Calculated properties

We ran r2SCAN with HSE06 band edges on In on B's site in Al7BN8 (space group Cm) (an ordered alloy, with the pure elements as reservoirs) (remark: not converged with the cell's size; not checked against measurements) and found that its formation energy with Fermi level in mid gap is 0.46 eV and its most stable charge with Fermi level in mid gap is 0.00 e. We ran HSE06 on S on N's site in alpha-Si3N4 (space group P31c) (on the 6c site with 3 Si neighbours at a mean 1.73 Å, with the pure elements as reservoirs) (remark: not checked against measurements) and found that its formation energy with Fermi level in mid gap is 4.00 eV, its most stable charge with Fermi level in mid gap is 1 e, its formation energy with Fermi level at valence band top (charge +1) is 0.94 eV, its formation energy with Fermi level at valence band top (charge -1) is 9.32 eV and its formation energy with Fermi level at valence band top (charge -3) is 19.65 eV. We ran HSE06 on an interstitial Na atom in quartz-type germania (atoms exchanged with reservoirs of the pure elements) (remark: a lower state may be missing; not checked against measurements) and found that its formation energy with Fermi level in mid gap is -2.23 eV, its most stable charge with Fermi level in mid gap is 1 e and its formation energy with Fermi level at valence band top (charge +1) is -5.16 eV. When Ce on Li's site in ferroelectric LiNbO3 (space group R3c) (with the pure elements as reservoirs) is calculated with r2SCAN with HSE06 band edges (remark: not checked against measurements), the formation energy with Fermi level in mid gap is -4.82 eV and the most stable charge with Fermi level in mid gap is 3 e. We ran HSE06 on an Ag-for-In substitution in ZB indium phosphide (atoms exchanged with reservoirs of the pure elements) (remark: not checked against measurements) and found that its formation energy with Fermi level in mid gap is 2.50 eV, its most stable charge with Fermi level in mid gap is -1 e, its formation energy with Fermi level at valence band top (charge 0) is 2.89 eV, its formation energy with Fermi level at valence band top (charge -1) is 3.21 eV and its formation energy with Fermi level at valence band top (charge -2) is 3.95 eV. We ran HSE06 on Mo on Sn's site in rutile SnO2 (space group P42/mnm) (with the pure elements as reservoirs) (remark: a hybrid suits this metal reservoir poorly; not checked against measurements) and found that its formation energy with Fermi level in mid gap is -1.54 eV, its most stable charge with Fermi level in mid gap is 1 e, its formation energy with Fermi level at valence band top (charge +2) is -4.13 eV, its formation energy with Fermi level at valence band top (charge +1) is -2.97 eV and its formation energy with Fermi level at valence band top (charge 0) is -0.28 eV. When Ta on Y's site in rhombohedral YOF (space group R-3m) (with the pure elements as reservoirs) is calculated with r2SCAN with HSE06 band edges (remark: not checked against measurements), the formation energy with Fermi level in mid gap is 3.03 eV and the most stable charge with Fermi level in mid gap is 2 e. We ran r2SCAN with HSE06 band edges on Cl on C's site in 4H-SiC (space group P63mc) (on the 2b site with 4 Si neighbours at a mean 1.88 Å, with the pure elements as reservoirs) (remark: not converged with the cell's size; an unsure finite-size correction; not checked against measurements) and found that its formation energy with Fermi level in mid gap is 4.75 eV and its most stable charge with Fermi level in mid gap is 3 e. We ran r2SCAN with HSE06 band edges on an interstitial K atom in zirconium dioxide (ZrO2) (space group #29) (atoms exchanged with reservoirs of the pure elements) (remark: a lower state may be missing; not checked against measurements) and found that its formation energy with Fermi level in mid gap is 5.20 eV and its most stable charge with Fermi level in mid gap is 1 e. We ran r2SCAN+rVV10 with HSE06 band edges on a Ge-for-Sn substitution in romarchite (tin monoxide) (atoms exchanged with reservoirs of the pure elements) (remark: an unsure finite-size correction; not checked against measurements) and found that its formation energy with Fermi level in mid gap is 0.66 eV and its most stable charge with Fermi level in mid gap is 0.00 e. When an interstitial Cr atom in CuAu-ordered GaAlAs2 (ordered compound, μi set to the pure elements) is calculated with r2SCAN with HSE06 band edges (remark: a lower state may be missing; not checked against measurements), the formation energy with Fermi level in mid gap is 1.82 eV and the most stable charge with Fermi level in mid gap is 1 e. We ran rev-vdW-DF2 with HSE06 band edges on an Al-for-In substitution in zinc-blende indium antimonide (atoms exchanged with reservoirs of the pure elements) (remark: an unsure finite-size correction; not checked against measurements) and found that its formation energy with Fermi level in mid gap is -0.25 eV and its most stable charge with Fermi level in mid gap is 0.00 e. When an Ir-for-Ti substitution in rutile titanium dioxide (space group #136) (atoms exchanged with reservoirs of the pure elements) is calculated with rev-vdW-DF2 with HSE06 band edges (remark: not checked against measurements), the formation energy with Fermi level in mid gap is 7.50 eV and the most stable charge with Fermi level in mid gap is 0.00 e. We ran rev-vdW-DF2 with HSE06 band edges on an interstitial Ru atom in gamma-indium monoselenide (space group #160) (atoms exchanged with reservoirs of the pure elements) (remark: a lower state may be missing; not checked against measurements) and found that its formation energy with Fermi level in mid gap is 1.99 eV and its most stable charge with Fermi level in mid gap is 0.00 e. We ran r2SCAN with HSE06 band edges on a Gd-for-Ge substitution in GeSi3 (space group #115) (ordered compound, μi set to the pure elements) (remark: not converged with the cell's size; the guest's 4f shell is frozen; not checked against measurements) and found that its formation energy with Fermi level in mid gap is 2.39 eV and its most stable charge with Fermi level in mid gap is -1 e. When a Na-for-Al substitution in InAl7N8 (space group #8) (ordered alloy, Wyckoff position 2a, coordinated by 4 N at an average distance of 1.91 Å, chemical potentials referenced to the elemental phases) is calculated with rev-vdW-DF2 with HSE06 band edges (remark: not converged with the cell's size; not checked against measurements), the formation energy with Fermi level in mid gap is 5.58 eV and the most stable charge with Fermi level in mid gap is -2 e. We ran r2SCAN with HSE06 band edges on an interstitial P atom in B-tantala (atoms exchanged with reservoirs of the pure elements) (remark: a lower state may be missing; an unsure finite-size correction; not checked against measurements) and found that its formation energy with Fermi level in mid gap is -2.13 eV and its most stable charge with Fermi level in mid gap is 5 e. When an interstitial Co atom in ScAl7N8 (space group #8) (ordered compound, μi set to the pure elements) is calculated with rev-vdW-DF2 with HSE06 band edges (remark: a lower state may be missing; not checked against measurements), the formation energy with Fermi level in mid gap is 4.54 eV and the most stable charge with Fermi level in mid gap is 1 e. We ran HSE06 on an interstitial N atom in c-indium(III) oxide (atoms exchanged with reservoirs of the pure elements) (remark: a lower state may be missing; not checked against measurements) and found that its formation energy with Fermi level in mid gap is 2.98 eV, its most stable charge with Fermi level in mid gap is 2 e, its formation energy with Fermi level at valence band top (charge +3) is -0.62 eV, its formation energy with Fermi level at valence band top (charge +2) is 0.38 eV, its formation energy with Fermi level at valence band top (charge +1) is 2.45 eV and its formation energy with Fermi level at valence band top (charge 0) is 4.66 eV. When a Ni-for-Y substitution in YAl3N4 (space group #8) (ordered compound, μi set to the pure elements) is calculated with HSE06 (remark: a hybrid suits this metal reservoir poorly; not checked against measurements), the formation energy with Fermi level in mid gap is 2.94 eV, the most stable charge with Fermi level in mid gap is -1 e, the formation energy with Fermi level at valence band top (charge +4) is 1.83 eV, the formation energy with Fermi level at valence band top (charge +3) is 1.95 eV, the formation energy with Fermi level at valence band top (charge +1) is 2.44 eV and the formation energy with Fermi level at valence band top (charge 0) is 2.98 eV. When As on Se's site in 2H-MoSe2 (space group P63/mmc) (with the pure elements as reservoirs) is calculated with HSE06 (remark: not checked against measurements), the formation energy with Fermi level in mid gap is 1.03 eV, the most stable charge with Fermi level in mid gap is -1 e, the formation energy with Fermi level at valence band top (charge 0) is 1.57 eV and the formation energy with Fermi level at valence band top (charge -1) is 1.74 eV. When a Na-for-Mg substitution in magnesium oxide (MgO) (space group #225) (atoms exchanged with reservoirs of the pure elements) is calculated with r2SCAN with HSE06 band edges (remark: not checked against measurements), the formation energy with Fermi level in mid gap is 2.70 eV and the most stable charge with Fermi level in mid gap is -1 e. We ran HSE06 on an I-for-Se substitution in 2H-tungsten diselenide (atoms exchanged with reservoirs of the pure elements) (remark: not checked against measurements) and found that its formation energy with Fermi level in mid gap is 2.14 eV, its most stable charge with Fermi level in mid gap is 1 e, its formation energy with Fermi level at valence band top (charge +1) is 1.38 eV and its formation energy with Fermi level at valence band top (charge 0) is 2.61 eV. When an interstitial Li atom in wurtzite beryllium oxide (space group #186) (atoms exchanged with reservoirs of the pure elements) is calculated with r2SCAN with HSE06 band edges (remark: a lower state may be missing; not checked against measurements), the formation energy with Fermi level in mid gap is 2.10 eV and the most stable charge with Fermi level in mid gap is 1 e. We ran HSE06 on a Ge-for-P substitution in In4AsP3 (space group #215) (ordered compound, μi set to the pure elements) (remark: not checked against measurements) and found that its formation energy with Fermi level in mid gap is 1.55 eV, its most stable charge with Fermi level in mid gap is -1 e and its formation energy with Fermi level at valence band top (charge -1) is 2.12 eV. We ran r2SCAN with HSE06 band edges on an interstitial P atom in zinc-blende GeSi (atoms exchanged with reservoirs of the pure elements) (remark: a lower state may be missing; not checked against measurements) and found that its formation energy with Fermi level in mid gap is 3.55 eV and its most stable charge with Fermi level in mid gap is 0.00 e. We ran HSE06 on an Ir-for-Ga substitution in wurtzite gallium nitride (atoms exchanged with reservoirs of the pure elements) (remark: a hybrid suits this metal reservoir poorly; not checked against measurements) and found that its formation energy with Fermi level in mid gap is 5.31 eV, its most stable charge with Fermi level in mid gap is 1 e, its formation energy with Fermi level at valence band top (charge +2) is 2.34 eV, its formation energy with Fermi level at valence band top (charge +1) is 3.70 eV, its formation energy with Fermi level at valence band top (charge 0) is 5.63 eV and its formation energy with Fermi level at valence band top (charge -1) is 8.19 eV. When a Nb-for-La substitution in A-type lanthana (atoms exchanged with reservoirs of the pure elements) is calculated with r2SCAN with HSE06 band edges (remark: not checked against measurements), the formation energy with Fermi level in mid gap is 1.80 eV and the most stable charge with Fermi level in mid gap is 2 e. We ran rev-vdW-DF2 with HSE06 band edges on Cr on B's site in cubic BAs (space group F-43m) (with the pure elements as reservoirs) (remark: not checked against measurements) and found that its formation energy with Fermi level in mid gap is 3.24 eV and its most stable charge with Fermi level in mid gap is 0.00 e. When a substitutional Ce impurity in diamond cubic silicon (space group #227) (atoms exchanged with reservoirs of the pure elements) is calculated with r2SCAN with HSE06 band edges (remark: not converged with the cell's size; not checked against measurements), the formation energy with Fermi level in mid gap is 2.44 eV and the most stable charge with Fermi level in mid gap is 1 e. We ran r2SCAN with HSE06 band edges on interstitial Ag in alpha-Al2O3 (space group R-3c) (with the pure elements as reservoirs) (remark: a lower state may be missing; the guest may have taken a host atom's site; not checked against measurements) and found that its formation energy with Fermi level in mid gap is 9.25 eV and its most stable charge with Fermi level in mid gap is 1 e. We ran rev-vdW-DF2 with HSE06 band edges on Y on In's site in zinc-blende InAs (space group F-43m) (with the pure elements as reservoirs) (remark: not checked against measurements) and found that its formation energy with Fermi level in mid gap is -1.06 eV and its most stable charge with Fermi level in mid gap is 0.00 e.